Calculated properties

## gaseous CH2NH2⁻, singlet, anion of: aminomethyl radical
ωB97X-D3(BJ) results
remark: the ion is at best metastable
Hirshfeld charge of the CH2 group: -0.73 e
Hirshfeld charge of the NH2 group: -0.27 e

## gaseous CH2=NH, name: methanimine
ωB97X-D3(BJ) results
Hirshfeld charge of the CH2 group: 0.13 e
Hirshfeld charge of the NH group: -0.13 e